Simulation summary

RPBE//rev-vdW-DF2 predicts that the reaction CH2NH* → CH2* + NH* on Al-terminated Ni2Al3(10-11) has an activation energy from the adsorbed reactant of 1.45 eV and an energy of the activated complex relative to the reactant in the gas phase of -0.58 eV.

optB88-vdW//rev-vdW-DF2 predicts that dissociation of adsorbed cyclo[C(CH₃)(O)CHCHCHCH] into adsorbed MeCp and adsorbed O on Rh(100) (remark: the same calculation in rev-vdW-DF2 missed its lab check) has an activation energy from the adsorbed reactant of 0.69 eV.

RPBE//rev-vdW-DF2 gives the reaction MoI4* → MoI3* + I* on Mo(110) precovered with 7.1 CH3 per nm² (1.12 nm² cell) (remark: the layer rearranges into a higher form than its reference, and a lower one may exist; an adsorbed state may be short-lived; the reactant is unbound in this method, so this means little) an activation energy from the adsorbed reactant of 0.58 eV.

r²SCAN+rVV10//rev-vdW-DF2 gives Al(N(CH₃)₂)(C₂H₅)₂(ads) → Al(C₂H₅)₂(ads) + N(CH₃)₂(ads) on D0₂₃ ZrAl₃(110) (Al-terminated) (remark: the same calculation in rev-vdW-DF2 missed its lab check; a stray imaginary mode, so a lower structure may lie near; a reactant or product has no intact minimum; further bonds break past the saddle) an activation energy from the adsorbed reactant of 0.68 eV and an energy of the activated complex relative to the reactant in the gas phase of -1.68 eV.

r²SCAN+rVV10//rev-vdW-DF2 predicts that Ir(100): cyclo[C(CH₃)CCCHCH(O)]* → cyclo[C(CH₂)CCCHCH(O)]* + H* (remark: the same calculation in rev-vdW-DF2 missed its lab check) has an activation energy from the adsorbed reactant of 0.72 eV.

r²SCAN+rVV10//rev-vdW-DF2 gives the reaction Ru(CH2CHCHCH2)(PhEt)* → Ru(CH2CHCCH2)(PhEt)* + H* on Ru(10-15) precovered with 5.9 CO per nm² (1.69 nm² cell, PhEt: ethylbenzene) (remark: the same calculation in rev-vdW-DF2 missed its lab check on clean surfaces' barriers; an adsorbed state may be short-lived) an activation energy from the adsorbed reactant of 0.67 eV.

RPBE//rev-vdW-DF2 predicts that adsorbed CH₃CHCH → adsorbed CH₂CHCH + adsorbed H on η2-CuAl(001) with Al/Cu termination, lattice axes labelled so that b < c < a has an activation energy from the adsorbed reactant of 1.22 eV.

RPBE//rev-vdW-DF2 gives the elementary step CHOH* → HCO* + H* at the Hf/N-terminated (100) surface of HfN an activation energy from the adsorbed reactant of 0.65 eV.

rev-vdW-DF2 gives the reaction RuF* → Ru* + F* on Ru/Si-terminated CsCl-type RuSi(110) precovered with 4.1 F per nm² (0.97 nm² cell) (remark: this method missed its lab check on clean surfaces' barriers; the surface itself rearranges) an activation energy from the adsorbed reactant of 0.90 eV, a reverse reaction barrier with respect to separately adsorbed products of 0.69 eV and a change in transition-state energy from the clean surface, with both energies relative to the gas of 0.04 eV.

RPBE//rev-vdW-DF2 predicts that *Al(C₂H₅)₃Cl → *Al(C₂H₅)₃ + *Cl on NiAl(100) (Al-terminated) has an activation energy from the adsorbed reactant of 0.55 eV.

optB88-vdW//rev-vdW-DF2 predicts that the reaction Mo(C6H6)2* → Mo(C6H6)* + C6H6* on Si-terminated tetragonal MoSi2(112) precovered with 1.2 C6H6 per nm² (surface cell area 1.65 nm²) (remark: the same calculation in rev-vdW-DF2 missed its lab check on clean surfaces' barriers; an adsorbed state may be short-lived; the path may rise further; only an estimate, as no saddle converged) has an activation energy from the adsorbed reactant of 0.05 eV.

r²SCAN+rVV10//rev-vdW-DF2 gives Al(CH₃CH(CH₂)CH₃)2(Me-amd)* → Al(CH₃CH(CH₂)CH₃)(Me-amd)* + CH₃CH(CH₂)CH₃* on the Al/Ru-terminated RuAl(110) surface (Me-amd: N,N'-dimethylacetamidinate) (remark: the same calculation in rev-vdW-DF2 missed its lab check; the slab's lower magnetic state isn't used) an activation energy from the adsorbed reactant of 0.53 eV and an energy of the activated complex relative to the reactant in the gas phase of -2.58 eV.

rev-vdW-DF2 predicts that decomposition of adsorbed CH₃CH(CH₃)NCC to adsorbed CH₃CH(CH₃)N and adsorbed C2 on Co/Si-terminated CoSi₂(110) (remark: this method missed its lab check) has an activation energy from the adsorbed reactant of 0.59 eV.

RPBE//rev-vdW-DF2 predicts that the splitting of adsorbed W(CH₃)₆ into adsorbed W(CH₂)(CH₃)₅ and one H adatom on the Si-terminated (112) face of tetragonal WSi₂ precovered with hydrogen at an areal density of 7.2 atoms/nm² (surface cell area 1.24 nm²) (remark: only an estimate, as no saddle converged; the reactant is unbound in this method, so this means little) has an activation energy from the adsorbed reactant of 0.81 eV.

r²SCAN+rVV10//rev-vdW-DF2 predicts that the SiH₄* → SiH₃* + H* step on a NiSi(111) slab with Ni/Si termination and 0.6 iPr-dad per nm² already adsorbed (1.54 nm² cell, iPr-dad: 1,4-diisopropyl-1,4-diazabutadiene) (remark: the same calculation in rev-vdW-DF2 missed its lab check on clean surfaces' barriers; the top lies below the separated reactants or products) has an activation energy from the adsorbed reactant of -0.01 eV, a reverse reaction barrier with respect to separately adsorbed products of 1.47 eV and an energy of the activated complex relative to the reactant in the gas phase of -0.30 eV.

rev-vdW-DF2 gives the reaction Ti(CH3)2Cp2* → Ti(CH2)(CH3)Cp2* + H* on Si/Ti-terminated C54-TiSi2(131) (axes a < b < c) (remark: this method missed its lab check; the barrier may be too low, as DFT didn't follow the whole path) an activation energy from the adsorbed reactant of 0.77 eV and an energy of the activated complex relative to the reactant in the gas phase of -1.10 eV.

RPBE//rev-vdW-DF2 predicts that the splitting of adsorbed AlH(CH₃)₂ into adsorbed Al(CH₃)₂ and one hydrogen adatom on the Al-terminated (001) face of theta-phase CuAl₂ precovered with iodine at an areal density of 6.8 atoms/nm² (surface cell area 1.46 nm²) (remark: the surface itself rearranges; an adsorbed state may be short-lived; the layer rearranges into a higher form than its reference, and a lower one may exist) has an activation energy from the adsorbed reactant of 0.63 eV.